With r2SCAN+rVV10, we obtain for Os$_2$OCl$_8$ (space group P$\bar{1}$) a maximum local magnetic moment of 0.84 μ_B, a μ_0M_s of 0.00 T and an energy change from FM to the most stable non-FM ordering of -142.2 meV per magnetic atom.

Calculations on CrMo(PO4)2 (space group C2/m) with r²SCAN yield a maximum local magnetic moment of 2.37 μ_B, a μ_0M_s of 0.00 T and an energy change from FM to the most stable non-FM ordering of -31 meV per magnetic atom.

Calculations on CoMo(OH)$_6$ (space group P1) with r2SCAN+U+rVV10 yield a maximum local magnetic moment of 1.77 μ_B, a μ_0M_s of 0.34 T and an energy change from FM to the most stable non-FM ordering of 3 meV per magnetic atom.

Calculations on Li$_2$MnNi$_4$In$_3$ (space group R3m) with r²SCAN yield a maximum local magnetic moment of 3.82 μ_B, a μ_0M_s of 0.41 T, an absolute DOS spin polarization at E$_F$ of 9 % and an energy change from FM to the most stable non-FM ordering of 12 meV per magnetic atom.